DFT results

zinc-blende InP (F-43m), Si on In's site next to interstitial H, charge +1, spin 1/2, about C3v symmetry, nucleus: P with 1 H at 1.58 Å and 3 In at 2.55 Å, with the most spin / DD-PBE0 on HSE06 geometries (remark: this charge is never the stable one; the isotropic part lacks core polarization) / ³¹P isotropic hyperfine interaction a_iso 303 MHz / anisotropic part of the ³¹P hyperfine tensor, (A∥ − a_iso)/2 120 MHz
wurtzite GaN (P63mc), Li on Ga's site next to P on N's site, charge +1, spin 1/2, about C1 symmetry, nucleus: P with 1 N at 1.75 Å, 1 Li at 2.28 Å and 2 Ga at 2.32 to 2.33 Å, part of the defect and with the most spin / r²SCAN on HSE06 geometries (remark: this charge is never the stable one; the isotropic part lacks core polarization) / ³¹P isotropic hyperfine interaction a_iso 342 MHz / anisotropic part of the ³¹P hyperfine tensor, (A∥ − a_iso)/2 175 MHz
zinc-blende gallium(III) phosphide (F-43m), H–vacancy complex (H(i)–V(P)), charge -1, spin 1/2, about Cs symmetry, nucleus: P with 4 Ga at 2.35 to 2.40 Å, 2.4 Å from the atom with the most spin / HSE (remark: the isotropic part lacks core polarization) / ³¹P isotropic hyperfine interaction a_iso 199 MHz / anisotropic part of the ³¹P hyperfine tensor, (A∥ − a_iso)/2 19.6 MHz